Computed values

clean (100)-oriented TiN surface, reaction SiMe3Cl → C3H8ClSi* + H* (by C-H scission, with the H going to the surface's N; SiMe3Cl = chlorotrimethylsilane), 1.16 nm² surface unit cell, gas-phase pressure of 10 Pa
functional: transition-state theory on r²SCAN+rVV10
remark: this method missed its lab check on sticking probabilities; its electronic state is in doubt; the product can fall back, so it assumes a further step that takes 1 s; with estimated vibrations
log₁₀ of the net reaction rate per surface site (s⁻¹) at 150 °C, side reactions ignored: -13.2
log₁₀ of the net reaction rate per surface site (s⁻¹) at 250 °C, side reactions ignored: -13.0
log₁₀ of the net reaction rate per surface site (s⁻¹) at 350 °C, side reactions ignored: -12.9
log₁₀ of the net reaction rate per surface site (s⁻¹) at 450 °C, side reactions ignored: -12.8

bare (110) face of tungsten, reaction IMe → C5H7N2* + H* (by C-H scission; IMe = 1,3-dimethylimidazol-2-ylidene), 1.13 nm² surface unit cell, gas-phase pressure of 10 Pa
functional: transition-state theory on r²SCAN+rVV10
remark: this method missed its lab check on sticking probabilities; assumes that the H is carried off
log₁₀ of the net reaction rate per surface site (s⁻¹) at 150 °C, side reactions ignored: 1.8
log₁₀ of the net reaction rate per surface site (s⁻¹) at 250 °C, side reactions ignored: 3.8
log₁₀ of the net reaction rate per surface site (s⁻¹) at 350 °C, side reactions ignored: 4.3
log₁₀ of the net reaction rate per surface site (s⁻¹) at 450 °C, side reactions ignored: 4.3

amorphous SiO2 with 4.1 Si-CH3 per nm², reaction HfCl4 → HfCl3* + Cl* (opening one of the surface's Si-O bonds), 1.45 nm² cell, gas at 10 Pa
functional: transition-state theory on r²SCAN+rVV10
remark: this method missed its lab check on sticking probabilities; an unconfirmed saddle; may include the release of crowding strain; one patch of a glass that a learned potential made; the slab may have a lower form; with estimated vibrations
log₁₀ of the net reaction rate per surface site (s⁻¹) at 150 °C, side reactions ignored: -12.9
log₁₀ of the net reaction rate per surface site (s⁻¹) at 250 °C, side reactions ignored: -10.4
log₁₀ of the net reaction rate per surface site (s⁻¹) at 350 °C, side reactions ignored: -8.7
log₁₀ of the net reaction rate per surface site (s⁻¹) at 450 °C, side reactions ignored: -7.4

bare (100) face of copper, reaction BuSH → SH* + C4H9* (BuSH = butanethiol), 1.01 nm² surface unit cell, gas-phase pressure of 10 Pa
functional: transition-state theory on optB88-vdW//r²SCAN+rVV10
remark: r2SCAN+rVV10 missed its lab check on sticking probabilities; the product can fall back, so it assumes a further step that takes 1 s; with estimated vibrations
log₁₀ of the net reaction rate per surface site (s⁻¹) at 150 °C, side reactions ignored: 0.6
log₁₀ of the net reaction rate per surface site (s⁻¹) at 250 °C, side reactions ignored: -1.9
log₁₀ of the net reaction rate per surface site (s⁻¹) at 350 °C, side reactions ignored: -3.7
log₁₀ of the net reaction rate per surface site (s⁻¹) at 450 °C, side reactions ignored: -5.0